Computed values

1. amorphous phase of In-Ga-Zn-O with 5:1:6 cation stoichiometry, O atom (neighbours Ga at 1.84 Å (which has 4 O), Zn at 1.93 Å (4 O), In at 2.10 Å (3 O); 3.16 Å from the defect) at an O vacancy holding two H (charge +1; as one H on metal and a hydroxyl; the missing O was bonded to 2 In and 1 Ga; nearest metals Ga at 1.9 Å, In at 2.4 Å, In at 2.5 Å, Zn at 3.2 Å and Zn at 3.7 Å): HSE06 on r²SCAN geometries (remark: not checked against measurements; a learned potential made the glass; this form is never the stable one in HSE06) contact hyperfine parameter for O-17 -81.0 MHz, ¹⁷O hyperfine coupling A_xx (smallest-magnitude principal value) -71.0 MHz, intermediate-magnitude ¹⁷O A-tensor principal component -71.0 MHz, principal ¹⁷O hyperfine coupling constant of largest magnitude -100 MHz
2. Ruddlesden-Popper Ca3Zr2O7, (001) film at 0% biaxial strain, space group Cmc21, the ideal Ruddlesden-Popper cell's axes a ≤ b: PBEsol on r²SCAN+rVV10 geometries (remark: not checked against measurements) mean Ca Born charge Z* parallel to a 2.37 e, mean Born effective charge Z*_bb of Ca 2.37 e, mean Ca Born charge Z* parallel to the c axis 2.49 e, mean Zr Born charge Z* parallel to a 5.76 e, mean Born effective charge Z*_bb of Zr 5.76 e, mean Zr Born charge Z* parallel to the c axis 5.20 e
3. gallium nitride, Cr-on-Ga substitution, charge 0, spin 3/2, about C1 symmetry, nucleus: Ga with 4 N at 1.95 Å, 3.2 Å from the atom with the most spin: PBEsol on HSE06 geometries ⁶⁹Ga nuclear quadrupole coupling eQV_zz/h -2.22 MHz, spin density integrated over the atom's Voronoi cell 0.012 electrons
4. amorphous InGaZnO4 of low density (5.53 g/cm³), Ga atom (bonded to 4 O; 2.86 Å from the defect) at interstitial H (charge -1; as a hydroxyl; nearest metals Ga at 2.4 Å, In at 2.8 Å, In at 2.8 Å, Ga at 2.9 Å and Zn at 2.9 Å): DFT-r2SCAN (remark: not checked against measurements; a learned potential made the glass; it may ionize in a larger cell; metals trap two of the electrons, and in HSE06 such forms are almost never as stable as charge +1; includes a lasting rearrangement of the glass; without the cell's charged background, about 0.2 eV higher per unit of positive charge; with the core hole its sign may differ) Ga 1s binding energy shift without final-state effects, relative to the Ga average in the defect-free film -0.46 eV, initial-state gallium 1s core-electron binding energy minus that of the same atom without the defect -0.24 eV